With r²SCAN+rVV10, we obtain for a free-standing (11-20)-cut membrane of corundum-structured Al2O3 (R-3c) comprising 6 cationic layers (indexed in a 4.8 × 4.8 × 13.0 Å basis, double-sided HF adsorption, 2 per side per 36 Å² cell) (remark: not checked against measurements; sensitive to the arrangement of H; the k-mesh can miss a band edge) a mean ionization potential (IP) of the top and bottom surfaces of 7.81 eV, an electron affinity E_vac − E_C (avg. of both sides) of 1.90 eV and a calculated E_g (counting any surface states) of 5.91 eV.
Calculations on the reaction MoCl5 → MoCl4* + Cl* at a full inhibitor layer of acetylacetone (enol) (bound by Hacac + OH* → C5H7O2* + H2O; 2.8 per nm²), less one molecule per cell, on wurtzite-type CoO(0001) surface with a bridging OH coverage of 5.7 nm⁻² (model of the native oxide of Co) (supercell area 1.40 nm², p_gas = 10 Pa) with transition-state theory on r²SCAN+rVV10 (remark: not checked against measurements; a product has no bond to the surface, and might desorb; a surface atom is drawn up, over an unknown barrier; the product can fall back, so it assumes a further step that takes 1 s; with estimated vibrations) yield a log10(r_net / s⁻¹) per site at 250 °C, competing reactions neglected of -10.2, a log10(r_net / s⁻¹) per site at 400 °C, competing reactions neglected of -7.8 and a log10(r_net / s⁻¹) per site at 550 °C, competing reactions neglected of -6.3.
Calculations on Cr on Si's site in Si2ON2 (Cmc21) with DD-RSH-CAM (remark: a further charge may be stable; the carriers may be the host's own; a charge may not be stable; this method missed its lab check) yield a lowest stable charge state of -4 e.
Calculations on the fragmentation of adsorbed CoH(PF3)3 into CoH(PF3)2 and PF3 adspecies on Si-terminated CoSi2(111) with rev-vdW-DF2 yield a transition-state Co–P bond length for the bond being broken of 3.10 angstrom, a magnitude of the imaginary frequency at the transition state in the rigid-slab approximation of 57 cm⁻¹, a net Bader charge of the adsorbate at the transition state of -0.43 e and an E_ZPE(TS) − E_ZPE(IS) of -0.04 eV.